Calculated properties

* bond scission of adsorbed CH3CCH that gives CH3CC* and H* on copper (111): rev-vdW-DF2 (remark: this method missed its lab check) intrinsic activation energy of the surface step, from the adsorbed reactant 1.57 eV, energy of the activated complex relative to the reactant in the gas phase 0.21 eV
* the aqueous cleavage of the Si-Cl bond of SiH(SiH3)2-Cl (a cluster model of silicon after a halogen's etch) by OH⁻, 3 further explicit waters, etchant at 1 mol/L, direct path with no adduct: DLPNO-CCSD(T)/CBS//B3LYP-D4 plus ωB97M-V/SMD solvation (remark: this method missed its lab check; the change with temperature is unreliable; rough, as its top isn't a saddle) log10 of the Eyring rate constant per bond (s⁻¹) at 80 °C and 1 M etchant 4.9
* isolated Ru adatom at the B-type step (triangular microfacet) on Co(0001): transition-state theory on RPBE (remark: the same calculation in r2SCAN+rVV10 missed its lab check on barriers) on-terrace surface-diffusion hopping rate per path at 25 °C 4.8e+10 s⁻¹
* α-quartz SiO2(0001) with 9.7 geminal silanols per nm², N atom (in C11H25HfN3; bonded to 2 C and Hf) of reacted HfCp(NMe2)3 (turned into C11H25HfN3 (with H2 from the slab, on O)), coverage 0.70 per nm²: r2SCAN on r2SCAN+rVV10 geometries (remark: other products may be lower) ground-state q_Bader(N) -1.26 e, Bader charge on N in the core-hole state, including the charge of the hole -1.19 e, screening electrons gained by the adsorbate with the core hole (Bader count, which overstates charge transfer) 0.13
* tetragonal dititanium nitride (space group P42/mnm, No. 136), point defect Sn_i: r2SCAN Sn site moment, m(Sn) 0.0 μB, V_rel 21.3 Å^3, closest Sn-Ti contact 2.38 Å, closest Sn-N contact 2.80 Å
* a-InGaZnO4 model prepared by cooling at 270 K/ps, O atom (bonded to 2 In, 1 Ga and 1 Zn; 3.31 Å from the defect) at an O vacancy (charge 0; the missing O was bonded to 1 In and 2 Ga; nearest metals Ga at 1.7 Å, In at 2.0 Å, Ga at 2.1 Å, Ga at 3.0 Å and Zn at 3.3 Å): r2SCAN (remark: not checked against measurements; a learned potential made the glass; with the core hole its sign may differ) initial-state O 1s binding energy relative to the average for oxygen in the defect-free film 0.30 eV, initial-state contribution to the O 1s binding energy shift, referenced to the same atom with no defect present -0.06 eV
* clean (110) surface of GaAs, Cl atom (bonded to Ga of the surface) of reacted SiH2Cl2 (split into ClH2Si (on As) and Cl (on Ga)), adsorbate coverage of 0.74 per nm²: PBEsol ΔSCF on r2SCAN+rVV10 geometries (remark: not checked against measurements; other products may be lower) Cl 2p3/2 binding energy shift relative to Cl bonded to Si in gas-phase SiH2Cl2 -3.54 eV
* single Ir atom on S-deficient freestanding monolayer 1T-SnS2, one S atom removed from the top surface: RPBE on r2SCAN+rVV10 geometries (remark: the same calculation in r2SCAN+rVV10 missed its lab check) binding energy at the global-minimum site with respect to the free atom, positive if bound 6.37 eV, energy at the top of the pass-through barrier, relative to the atom far from the sheet -3.71 eV, energy at the global minimum site vs. adatom on the pristine sheet -1.38 eV, transition-state energy for passing through the sheet, relative to an adatom on the pristine sheet 1.29 eV
* a free-standing (100) film of 6 cation layers cut from antipolar orthorhombic (Pbca) ZrO2, indexed on a 10.1 × 5.3 × 5.1 Å cell, bare: one-shot HSE06 on r2SCAN+rVV10 orbitals and geometries (remark: not checked against measurements) surface energy per unit area (mean of both faces) 1.75 J m-2, ΔE vs. bulk monoclinic (P21/c) 543.1 meV per cation, energy of the parent bulk crystal relative to the bulk monoclinic (P21/c) phase 54.5 meV per cation
* silicon, (Se_Si–H_i) defect complex, total magnetic moment 0 μB for q = +1 and 1 μB for q = 0: HSE06 (remark: depends on the cell's size) (+/0) CTL above the VBM 1.11 eV, (+/0) CTL below the CBM 0.03 eV
* interstitial F in amorphous Ga-Zn oxide (Ga:Zn = 5:1), at a site where it rests at charge -1 as a fluoride ion, with F bonded to Ga at 1.96 Å, Ga at 2.06 Å, Fermi level at the conduction band minimum, against ½F2: HSE06 (relaxed in HSE06) (remark: a learned potential made the glass; not checked against measurements; one site in one model) defect formation energy E^f[X^q] for q = -1 -3.88 eV
* the reaction CCCCC* → CCCC* + C* on Ru(10-15): r2SCAN+rVV10//rev-vdW-DF2 (remark: not checked against measurements) reaction energy for separately adsorbed reactants and products -0.69 eV
* CHCHCHCHCHO* + O* -> CHCCHCHCHO* + OH* on Mo (110): rev-vdW-DF2 (remark: not checked against measurements) reaction energy for separately adsorbed reactants and products 0.43 eV
* HfF4 (amorphous), reaction Hf* + 4 F* + 3 HCl(g) → Hf vacancy + HfFCl3(g) + 3 HF(g) at a top Hf atom (originally bonded to 6 F), surface area of 1.39 nm² per cell: ωB97M-V//r2SCAN+rVV10 (remark: r2SCAN+rVV10 missed its lab check on which materials etch; one site of one small amorphous model) total reaction energy per atom removed 3.61 eV
* monoclinic CuAl (space group C2/m, No. 12), random distribution of aluminum vacancies, 6% of Al sites, equivalent to 3.0 per 100 total lattice sites: r2SCAN on PBEsol geometries approximate relative contribution of aluminum to the PDOS at E_F 25 %, approximate relative contribution of copper to the PDOS at E_F 75 %
* amorphous Si3N4 with 4.3×10¹⁴ cm⁻² NH2 and 4.3×10¹⁴ cm⁻² NH, reaction [C2H3O2]* + Hf(OiPr)4 → OiPr* + [C2H3O2]Hf(OiPr)3 (Hf(OiPr)4 = tetraisopropoxohafnium) at a full inhibitor layer of acetic acid (bound by AcOH + NH2* → C2H3O2* + NH3; 4.3 per nm²), less one molecule per cell,, A = 1.16 nm² per cell: ωB97M-V//r2SCAN+rVV10 (remark: not checked against measurements; crowded by its periodic images; from a constrained structure, not a true saddle; its edge-sharing tetrahedra may be unusually reactive; one patch of a glass that a learned potential made; the slab has a lower form) activation energy from the adsorbed state 1.93 eV
* reaction Ta((CH3)3CN)(N(CH3)2)(NH2)* → Ta((CH3)3CN)(N(CH3)2)* + NH2* on N-terminated ε-TaN(10-11): harmonic transition-state theory on optB88-vdW//rev-vdW-DF2 (remark: the same calculation in rev-vdW-DF2 missed its lab check on barriers) decadic logarithm of the forward rate coefficient in s⁻¹ at 200 °C 2.8, decadic logarithm of the forward rate coefficient in s⁻¹ at 300 °C 4.7, decadic logarithm of the forward rate coefficient in s⁻¹ at 400 °C 5.9, log10 of the site-normalized backward rate constant in s⁻¹ at unit coverages, 300 °C 2.6
* gas-phase dissociation CH2=C=O → CHCO + H, parent molecule: ketene: ωB97M-V//ωB97X-D3(BJ) (remark: not checked against measurements) dissociation energy at 0 K 4.51 eV
* parallel bilayer MoSe2 on the sliding pathway with initial state AbA BcB and final state AbA CaC, biaxial strain ε = +2%, site order: bottom to top, uppercase = anion: r2SCAN+rVV10 (remark: not checked against measurements) maximum interlayer shear stress 438 MPa, 2D stiffness coefficient C11 of a single layer 104.9 N/m, 2D stiffness coefficient C12 of a single layer 25.2 N/m
* electron-induced dipolar dissociation of gaseous Ge(OH)4 into Ge(OH)3⁺ and OH⁻: ωB97M-V//ωB97X-D3(BJ) (remark: not checked against measurements) 0 K thermochemical limit for the reaction 10.40 eV
* o-hafnium oxide (space group Pca21, No. 29), point defect W_Hf, most favourable atomic arrangement for each defect charge: HSE06 (remark: not checked against measurements) min eig(P_ij), elastic dipole tensor, q = +2, E_F − E_VBM = 0 (positive for expansion) -10.6 eV, elastic dipole tensor, middle principal component, q = +2, E_F at VBM, positive if the defect expands the lattice -7.3 eV, largest principal value of the elastic dipole tensor in charge state +2 with the Fermi level at the VBM (positive for lattice expansion) 1.1 eV
* amorphous SiCN:H with a hydrogen content of 39 at.% (simulation cell Si36N22C28H54), reaction Si-N + H2S → Si-SH + H-N of one molecule with one Si-N bond, one typical scissile bond of 1.81 Å, first coordination shell of the attacked Si: 1 H, 1 N, 2 C, of the leaving N: 3 Si at 109° and 123° from the bond: r2SCAN+rVV10 (remark: this method missed its lab check on reaction energies; the glass is a bond-switching model; includes a lasting rearrangement of the glass) reaction free energy (25 °C, 1 bar of each gas) 0.88 eV, reaction free energy (400 °C, 1 bar of each gas) 1.51 eV, reaction free energy (900 °C, 1 bar of each gas) 2.31 eV
* amorphous mixed oxide of indium, gallium and zinc in the atomic proportions 2:1:1, O atom (bonded to 3 In at 2.05 to 2.09 Å), defect-free, melt-quenched sample 3: r2SCAN with semicore states (remark: such values missed their lab check; a learned potential made the glass) nuclear quadrupole coupling constant C_Q of ¹⁷O 4.74 MHz
* hexagonal zinc oxide (space group P63mc, No. 186), intrinsic I_1 fault on the (0001) plane, hole concentration 10×10²⁰ cm⁻³: r2SCAN dilatation normal to the fault plane 0.012 Å